formula & space group & system & theory & remark & result \\
\hline
MgRuAl & Pmmm, orthorhombic & - & r2SCAN+SOC & - & DOS within ~0.2 eV of E_F 0.344 states/eV per atom; highest spin magnetic moment among all atomic sites 0.349 Bohr magnetons; maximum on-site orbital magnetic moment (absolute value) 0.023 Bohr magnetons \\
CoSi (cobalt monosilicide) & Immm, orthorhombic & - & DFT (LDA) & - & DOS within ~0.2 eV of E_F 0.554 states/eV per atom; average electron speed at the Fermi level 3.065 10⁵ m/s \\
Mo3Cu & P2/m & on the lattice of Mo3Ag & hybrid DFT (HSE06) & - & DOS within ~0.2 eV of E_F 0.567 states/eV per atom; average electron speed at the Fermi level 4.502 10⁵ m/s \\
CsCl-type iron monosilicide & - & +2% biaxial strain in the (001) plane & MVS & - & DOS within ~0.2 eV of E_F 0.426 states/eV per atom \\
NbNi4Ga & C2/m, monoclinic & +2% biaxial strain in the (010) plane, other dimensions held & DFT (LDA) & - & DOS within ~0.2 eV of E_F 0.738 states/eV per atom \\
SrHgSn & P6_3mc, hexagonal & - & r2SCAN+SOC & - & DOS within ~0.2 eV of E_F 0.120 states/eV per atom \\
PtAg3 & Pm-3m, cubic & +2% uniaxial strain along [111] & DFT (LDA) & - & DOS within ~0.2 eV of E_F 0.322 states/eV per atom; average electron speed at the Fermi level 8.639 10⁵ m/s \\
PtNiAl2 & Cm, monoclinic & - & optB88-vdW & - & DOS within ~0.2 eV of E_F 0.242 states/eV per atom; average electron speed at the Fermi level 6.538 10⁵ m/s \\
ScZrIn & I4mm, tetragonal & - & N12 & - & DOS within ~0.2 eV of E_F 0.706 states/eV per atom; average electron speed at the Fermi level 3.467 10⁵ m/s \\
TaVPt6 & Cmmm, orthorhombic & +2.4% biaxial strain in the (001) plane, other dimensions held & r2SCAN+D3(BJ) & - & DOS within ~0.2 eV of E_F 0.582 states/eV per atom; spin polarization near the Fermi level 30.41 %; highest spin magnetic moment among all atomic sites 1.615 Bohr magnetons; strain-induced change in total energy 33.09 meV/atom; average in-plane stress (tensile positive) 13.77 GPa \\
MgCu2In & P4/mmm, tetragonal & - & rev-vdW-DF2 & - & DOS within ~0.2 eV of E_F 0.291 states/eV per atom; average electron speed at the Fermi level 10.28 10⁵ m/s \\
Nb3W & Pm-3n, cubic & - & vdW-DF3-opt2 & - & DOS within ~0.2 eV of E_F 1.222 states/eV per atom \\
delta′-dititanium nitride & - & +1% biaxial strain in the (001) plane & DFT-PBEsol & - & DOS within ~0.2 eV of E_F 0.437 states/eV per atom; strain-induced change in total energy 3.640 meV/atom; average in-plane stress (tensile positive) 4.593 GPa \\
TiIrRuAl6 & P4mm, tetragonal & - & DFT (LDA) & - & DOS within ~0.2 eV of E_F 0.527 states/eV per atom \\
V2Te & P4/nmm, tetragonal & - & rVV10 & - & DOS within ~0.2 eV of E_F 0.908 states/eV per atom; G_VRH 25.83 GPa; polycrystalline Young's modulus (Hill) 68.55 GPa; elastic constant C11 153.0 GPa; elastic constant C12 82.94 GPa; elastic constant C13 24.98 GPa \\
Ti6SnSb2 & P-62m & - & DFT (r2SCAN) & doubtful: the average over energy may be far from the value at the Fermi level itself, and can even change the other way & DOS within ~0.2 eV of E_F 0.597 states/eV per atom \\